* bulk 2H-Se2W, Ni_i migration, neutral charge state: DFT-r2SCAN (remark: this method missed its lab check) migration barrier (within the (0 0 1) plane) 1.21 eV
* InP, Ga migration by the interstitial mechanism, zinc-blende, charge +1: RPA+ on HSE06's orbitals migration barrier (in all three dimensions) 1.04 eV
* fluorite-type CaF2, Co_i migration, 2+ charge state, unpaired electrons: 3: DFT-HSE06 (remark: By the program's test, r2SCAN's top is a crossing of two electronic states, and not a smooth saddle) migration barrier (in all three dimensions) 2.48 eV
* zinc-blende TeZn, P_i migration, 1+ charge state: DFT-HSE06 migration barrier (in all three dimensions) 0.86 eV